Within r²SCAN, ScCu4Ga2 [R-3m] is found to have a number of electrons in occupied 4p states per Ga atom of 2.8 and an occupied Ga 4p band center relative to the Fermi level of -3.07 eV.

Within r²SCAN, Ga1 Rh2 Sc2 [Immm] is found to have a number of electrons in occupied 3d states per Sc atom of 1.7, an occupied Sc 3d band center relative to the Fermi level of -2.34 eV, a number of electrons in occupied 4d states per Rh atom of 8.4, an occupied Rh 4d band center relative to the Fermi level of -2.77 eV, a number of electrons in occupied 4s states per Ga atom of 1.2 and an occupied Ga 4s band center relative to the Fermi level of -7.10 eV.

Within r²SCAN, Bi1 Pd3 Sb2 [Cmcm] is found to have a number of electrons in occupied 5s states per Sb atom of 1.7, an occupied Sb 5s band center relative to the Fermi level of -9.63 eV, a number of electrons in occupied 5p states per Sb atom of 3.2 and an occupied Sb 5p band center relative to the Fermi level of -3.58 eV.

Au1 Ga2 Mg1 Sr1 [Imm2] was studied in r²SCAN, where its number of electrons in occupied 5d states per Au atom equals 9.7, its occupied Au 5d band center relative to the Fermi level equals -4.97 eV, its number of electrons in occupied 4s states per Ga atom equals 1.4, its occupied Ga 4s band center relative to the Fermi level equals -6.25 eV, its number of electrons in occupied 4p states per Ga atom equals 2.8 and its occupied Ga 4p band center relative to the Fermi level equals -2.49 eV.

Within r²SCAN+rVV10, CBr₃F (fluorotribromomethane) [Pnma] is found to have a number of electrons in occupied 2p states per C atom of 1.8, a VBM-referenced center of mass of the occupied C 2p partial DOS of -5.97 eV, a number of electrons in occupied 4p states per Br atom of 5.0, a VBM-referenced center of mass of the occupied Br 4p partial DOS of -1.54 eV, a number of electrons in occupied 2p states per F atom of 5.2 and a VBM-referenced center of mass of the occupied F 2p partial DOS of -6.01 eV.

Within r²SCAN+rVV10, Br4 K2 Na1 Tl1 [P2/m] is found to have a number of electrons in occupied 3p states per K atom of 6.0, a VBM-referenced center of mass of the occupied K 3p partial DOS of -12.48 eV, a number of electrons in occupied 6s states per Tl atom of 1.9, a VBM-referenced center of mass of the occupied Tl 6s partial DOS of -3.30 eV, a number of electrons in occupied 6p states per Tl atom of 0.9 and a number of electrons in occupied 4p states per Br atom of 5.7.

Ir5 Ti4 V1 [Pmmm] was studied in r²SCAN, where its number of electrons in occupied 3d states per Ti atom equals 2.8, its occupied Ti 3d band center relative to the Fermi level equals -2.90 eV, its number of electrons in occupied 3d states per V atom equals 3.8, its occupied V 3d band center relative to the Fermi level equals -2.58 eV, its number of electrons in occupied 5d states per Ir atom equals 7.9 and its occupied Ir 5d band center relative to the Fermi level equals -3.73 eV.

Ge(BF4)2 [C2/m] was studied in r²SCAN+rVV10, where its number of electrons in occupied 2p states per F atom equals 5.5 and its VBM-referenced center of mass of the occupied F 2p partial DOS equals -2.80 eV.

Within r²SCAN+rVV10, C₁₂H₈O₂N₄ [C2/m] is found to have a number of electrons in occupied 2p states per N atom of 3.2 and a VBM-referenced center of mass of the occupied N 2p partial DOS of -4.70 eV.

Ga7 In12 Mg1 [R-3] was studied in r²SCAN, where its number of electrons in occupied 5s states per In atom equals 1.2, its occupied In 5s band center relative to the Fermi level equals -4.90 eV, its number of electrons in occupied 5p states per In atom equals 1.8, its occupied In 5p band center relative to the Fermi level equals -3.56 eV, its number of electrons in occupied 4s states per Ga atom equals 1.2 and its occupied Ga 4s band center relative to the Fermi level equals -5.77 eV.

F6 Pb1 Te1 [P2₁/c] was studied in r²SCAN, where its number of electrons in occupied 6s states per Pb atom equals 1.9, its VBM-referenced center of mass of the occupied Pb 6s partial DOS equals -4.35 eV, its number of electrons in occupied 6p states per Pb atom equals 0.6, its VBM-referenced center of mass of the occupied Pb 6p partial DOS equals -3.24 eV, its number of electrons in occupied 5s states per Te atom equals 1.6 and its VBM-referenced center of mass of the occupied Te 5s partial DOS equals -7.67 eV.

cubic potassium metaantimonate was studied in r²SCAN, where its number of electrons in occupied 2p states per O atom equals 5.1 and its VBM-referenced center of mass of the occupied O 2p partial DOS equals -1.88 eV.

Within r²SCAN, Cu4 S2 Se1 Te1 [I-4] is found to have a number of electrons in occupied 4p states per Se atom of 4.8, an occupied Se 4p band center relative to the Fermi level of -3.13 eV, a number of electrons in occupied 3p states per S atom of 4.9 and an occupied S 3p band center relative to the Fermi level of -3.71 eV.

Within r²SCAN, As1 Ni1 Sm1 [P-6m2] is found to have a number of electrons in occupied 4p states per As atom of 3.9 and an occupied As 4p band center relative to the Fermi level of -3.56 eV.

Within r²SCAN, Ag2 Ga3 Mg3 [Cmcm] is found to have a number of electrons in occupied 4d states per Ag atom of 9.8, an occupied Ag 4d band center relative to the Fermi level of -5.72 eV, a number of electrons in occupied 4s states per Ga atom of 1.5, an occupied Ga 4s band center relative to the Fermi level of -6.46 eV, a number of electrons in occupied 4p states per Ga atom of 3.0 and an occupied Ga 4p band center relative to the Fermi level of -2.96 eV.

Ce1 Cl6 In2 Rb1 [R3] was studied in r²SCAN+U, where its number of electrons in occupied 4p states per Rb atom equals 6.0, its VBM-referenced center of mass of the occupied Rb 4p partial DOS equals -10.34 eV, its number of electrons in occupied 5d states per Ce atom equals 1.5, its number of electrons in occupied 4f states per Ce atom equals 1.2, its VBM-referenced center of mass of the occupied Ce 4f partial DOS equals -0.20 eV and its number of electrons in occupied 5s states per In atom equals 1.9.

Au7 Bi2 In2 Sn1 [C2/m] was studied in r²SCAN, where its number of electrons in occupied 5d states per Au atom equals 9.7, its occupied Au 5d band center relative to the Fermi level equals -4.64 eV, its number of electrons in occupied 5s states per In atom equals 1.4, its occupied In 5s band center relative to the Fermi level equals -5.46 eV, its number of electrons in occupied 5p states per In atom equals 2.0 and its occupied In 5p band center relative to the Fermi level equals -3.26 eV.

Within r²SCAN, Cu1 La1 Zn1 [P-62m] is found to have a number of electrons in occupied 5d states per La atom of 2.6, an occupied La 5d band center relative to the Fermi level of -2.04 eV, a number of electrons in occupied 4f states per La atom of 0.2, an occupied La 4f band center relative to the Fermi level of -1.46 eV, a number of electrons in occupied 3d states per Cu atom of 9.7 and an occupied Cu 3d band center relative to the Fermi level of -3.37 eV.

Sr3Au6Ge2Si [P-3m1] was studied in r²SCAN, where its number of electrons in occupied 5d states per Au atom equals 9.7, its occupied Au 5d band center relative to the Fermi level equals -4.98 eV, its number of electrons in occupied 4s states per Ge atom equals 1.7, its occupied Ge 4s band center relative to the Fermi level equals -8.26 eV, its number of electrons in occupied 4p states per Ge atom equals 3.3 and its occupied Ge 4p band center relative to the Fermi level equals -2.48 eV.

Within r²SCAN+rVV10, Sr₃Bi₂ (tristrontium dibismuthide) [I-42d] is found to have a number of electrons in occupied 6s states per Bi atom of 1.8, a VBM-referenced center of mass of the occupied Bi 6s partial DOS of -9.84 eV, a number of electrons in occupied 6p states per Bi atom of 4.9 and a VBM-referenced center of mass of the occupied Bi 6p partial DOS of -1.28 eV.

Within r²SCAN, Si10 Y11 [I4/mmm] is found to have a number of electrons in occupied 4d states per Y atom of 2.1, an occupied Y 4d band center relative to the Fermi level of -2.34 eV, a number of electrons in occupied 3p states per Si atom of 3.1 and an occupied Si 3p band center relative to the Fermi level of -2.50 eV.

Cu1 Mg1 Ni1 [Imma] was studied in r²SCAN, where its number of electrons in occupied 3d states per Ni atom equals 9.0, its occupied Ni 3d band center relative to the Fermi level equals -1.54 eV, its number of electrons in occupied 3d states per Cu atom equals 9.8 and its occupied Cu 3d band center relative to the Fermi level equals -3.23 eV.

Ni1 O6 Sr2 Te1 [Fm-3m] was studied in r²SCAN+U, where its number of electrons in occupied 2p states per O atom equals 5.2 and its VBM-referenced center of mass of the occupied O 2p partial DOS equals -2.28 eV.

Within r²SCAN, Ca2Ni3RuAs4 [P-4m2] is found to have a number of electrons in occupied 4p states per As atom of 3.9 and an occupied As 4p band center relative to the Fermi level of -4.32 eV.

Within r²SCAN, Mg5Bi [Cmmm] is found to have a number of electrons in occupied 6s states per Bi atom of 1.9, an occupied Bi 6s band center relative to the Fermi level of -11.50 eV, a number of electrons in occupied 6p states per Bi atom of 4.6 and an occupied Bi 6p band center relative to the Fermi level of -3.29 eV.

As1 Ba4 Pt1 [I4/mcm] was studied in r²SCAN, where its number of electrons in occupied 4p states per As atom equals 4.9 and its occupied As 4p band center relative to the Fermi level equals -2.14 eV.

Ce2 Pa1 Rb3 Te6 [C2/m] was studied in r²SCAN+rVV10, where its number of electrons in occupied 5f states per Pa atom equals 2.0, its occupied Pa 5f band center relative to the Fermi level equals -0.75 eV, its number of electrons in occupied 5s states per Te atom equals 1.7, its occupied Te 5s band center relative to the Fermi level equals -11.54 eV, its number of electrons in occupied 5p states per Te atom equals 4.7 and its occupied Te 5p band center relative to the Fermi level equals -3.20 eV.

Sr2NdBiO6 [P21/c] was studied in r²SCAN, where its number of electrons in occupied 2p states per O atom equals 5.1 and its VBM-referenced center of mass of the occupied O 2p partial DOS equals -1.23 eV.

In1 Sn1 Sr1 [P-6m2] was studied in r²SCAN, where its number of electrons in occupied 5s states per In atom equals 1.2, its occupied In 5s band center relative to the Fermi level equals -6.51 eV, its number of electrons in occupied 5p states per In atom equals 2.5, its occupied In 5p band center relative to the Fermi level equals -2.90 eV, its number of electrons in occupied 5s states per Sn atom equals 1.3 and its occupied Sn 5s band center relative to the Fermi level equals -8.05 eV.

Within r²SCAN+U, Co3 Cu3 O16 Te2 [P1] is found to have a number of electrons in occupied 3d states per Cu atom of 9.0, a VBM-referenced center of mass of the occupied Cu 3d partial DOS of -3.40 eV, a number of electrons in occupied 3d states per Co atom of 7.0, a VBM-referenced center of mass of the occupied Co 3d partial DOS of -3.10 eV, a number of electrons in occupied 5s states per Te atom of 0.7 and a VBM-referenced center of mass of the occupied Te 5s partial DOS of -10.24 eV.

Within r²SCAN+U, Ba3 Cr7 La7 O30 Ti3 [P1] is found to have a number of electrons in occupied 5p states per Ba atom of 5.9, a VBM-referenced center of mass of the occupied Ba 5p partial DOS of -11.05 eV, a number of electrons in occupied 5d states per La atom of 1.1, a VBM-referenced center of mass of the occupied La 5d partial DOS of -3.47 eV, a number of electrons in occupied 4f states per La atom of 0.2 and a VBM-referenced center of mass of the occupied La 4f partial DOS of -2.50 eV.

Ir1 Mg1 Si1 Zn1 [P-6m2] was studied in r²SCAN, where its number of electrons in occupied 5d states per Ir atom equals 8.4, its occupied Ir 5d band center relative to the Fermi level equals -3.40 eV, its number of electrons in occupied 3d states per Zn atom equals 10, its occupied Zn 3d band center relative to the Fermi level equals -7.49 eV, its number of electrons in occupied 3p states per Si atom equals 3.3 and its occupied Si 3p band center relative to the Fermi level equals -4.02 eV.